Simulation summary

single H substituting for one O in amorphous In–Zn oxide of composition In:Zn = 2:1, avg. of 3 sites, NN = 2 In + 2 Zn, ε_F at CBM, vs. 1/2 O2 and 1/2 H2 | HSE06 hybrid DFT (remark: a learned potential made the glass; not checked against measurements; some of its traps are shallow in r2SCAN, and may ionise in a larger cell) | formation energy (charge -1): 5.63 eV